Crystal, Symmetry, System, Method, Volume [Å³ per atom]
Sr2GaO3Br, P4/nmm, at 9 GPa, GGA-PBEsol, 14.7
EuAuBi, P6₃/mmc, -, r²SCAN, 28.4